DFT results

Compound	Space group	Theory	Calculated band gap [eV]
CoPtI4	P42/mcm	r2SCAN+U+rVV10	0.87